formula & symmetry & case & functional & remark & isotropic ¹¹⁹Sn hyperfine coupling a [MHz] & axial ¹¹⁹Sn hyperfine coupling b (A∥ = a + 2b) [MHz] \\
\hline
rutile tin(IV) oxide & P4₂/mnm, tetragonal & Ga_Sn–V_O, charge +2, spin 1/2, about Cs symmetry, nucleus: Sn with 6 O at 2.04 to 2.10 Å, 4.85 Å from the atom with the most spin, mean of 2 alike & HSE06 & the isotropic part lacks core polarization & 12.2 & -0.67 \\